Task: estimate the DFT-r2SCAN result for a neutral vacancy on the Ga sublattice (site 2 of 3) in Ga8 Pt1 Y2 (P4/mmm) (33-atom supercell, referenced to the pure elements).
Answer: energy of formation 0.93 eV

Task: estimate the DFT-PBEsol result for a neutral vacancy on the Eu sublattice in Eu2 O7 Sn2 (Fd-3m) (44-atom supercell, referenced to the pure elements).
Answer: energy of formation 11.00 eV